{"formula": "In3Cd2RhCe", "sg": "No. 115", "xc": "DFT-LDA", "magnetization M [μB per atom]": 0.10}